ordered AlP0.6Sb0.4 (space group No. 8) was studied in DFT (r2SCAN), where its average distance d_avg from Al to the 4 nearest atoms equals 2.494 Å.

The (001) surface of RuO2 (ruthenium dioxide) (space group No. 136) (10.8 Å thin film) was studied in DFT (PBE), where its WF equals 4.4 eV. In the lab, RuO2 (P42/mnm) shows a work function of 4.95 eV (uniformly oxidised above 600 C).

PtHfSSe3 (space group No. 6) was studied in MACE-MPA-0+D3(BJ) (machine-learned potential), where its modulus of rigidity (Hill average) equals 22.13 GPa, its modulus of elasticity (Hill average) equals 57.22 GPa and its ν (Hill average) equals 0.293.

Sb substituting for Si (site 1 of 2) in GeSi3O8 (space group Cmmm) (1 in 6) was studied in DFT (LDA), where its computed largest spacing between adjacent energy levels near the Fermi level equals 1.746 eV and its computed HOMO-LUMO energy gap ΔEHL equals 0.000 eV.

Within PET-OMat-S (machine-learned potential), NiPt3Si4 (space group No. 8) is found to have an incompressibility of 170 GPa.

Within PET-OMAD-S (machine-learned potential), Ga3InAl2Sb6 (space group No. 157) is found to have a volume per atom of 30 A^3/atom.

The I_{Se} defect (site 2 of 3) in Hg2Mg2TeSe3 (space group No. 160) (1 out of 12) was studied in MACE-MPA-0 (machine-learned potential), where its substitution energy E_sub equals 0.2 eV.

Within PBE0@PBE, B4C (boron carbide) (space group No. 8) is found to have a computed Eg of 4.4 eV. When B4C (icosahedral, R-3m) is measured, the band gap is 2.0 eV.

Within SevenNet-l3i5 (machine-learned potential), SnRb2Br2Cl4 (space group No. 139) is found to have a formation energy from the elements of -1.5 eV/atom.

Within DFT (PBE), CuNiCo2 (space group No. 12) is found to have a DOS within ~0.4 eV of EF of 1.068 states/eV per atom, a spin polarization near EF of -66.07 % and a largest single-site spin moment (m_max) of 1.582 μB.

Within DFT (PBE), a neutral B interstitial in ZrGa3 (space group C2/m) (32-atom cell) is found to have a DOS within ~0.4 eV of EF of 0.296 states/eV per atom.

The V_{P} (q = 0) defect in marcasite-type ruthenium diphosphide (24-site supercell, μ_P at the P-rich limit) was studied in DFT (LDA) (remark: doubtful: it includes the strain energy of another functional's geometry), where its formation energy E_f equals 3.9 eV.

the FeCo (010) surface (space group No. 38) (6.0 Å thin film) was studied in DFT (PBE), where its DOS within ~0.2 eV of EF equals 0.930 states/eV per atom, its spin polarization near EF equals -61.98 % and its largest single-site spin moment (m_max) equals 2.811 μB.

the Zn2CuNi (110) surface (space group No. 47) (8.4 Å thin film) was studied in DFT (r2SCAN) (remark: doubtful), where its DOS within ~0.2 eV of EF equals 0.390 states/eV per atom.

the Nb2Ti3N5 (110) surface (space group No. 139) (8.6 Å thin film) was studied in DFT (PBE) (remark: doubtful: it includes the strain energy of another functional's geometry), where its surface formation energy equals 1.1 J/m^2.

the CdLi4P2 (11-20) surface (space group No. 166) (10.9 Å thin film) was studied in DFT (PBE) (remark: doubtful), where its separation of the closest pair of atoms equals 2.361 Å.